Calculated properties

Substitutional S on the O site in baddeleyite (ZrO2) (charge +3, spin 1/2, on the O site with 3 Zr at a mean 2.09 Å, about C1 symmetry, nucleus: Zr with 6 O at 2.03 to 2.30 Å and 1 S at 2.98 Å, 2.98 Å from the atom with the most spin) was studied in r2SCAN on HSE06 geometries (remark: this charge is never the stable one), where its quadrupolar coupling constant of ⁹¹Zr equals -61.7 MHz and its Voronoi atomic spin population ρ equals 0.025 electrons.